| Formula | System | Theory | Ru-O bond length (min) [angstrom] | Maximum bond distance r$_{max}$(Ru–O) [angstrom] | Height above the topmost non-hydrogen atom of the adsorbate-free surface [angstrom] |
|---|---|---|---|---|---|
| bare Pt(111) | Ru atom (bonded to 4 O) of intact adsorbed RuO4, coverage 0.94 per nm² | r2SCAN+rVV10 | 1.68 | 1.79 | 2.7 |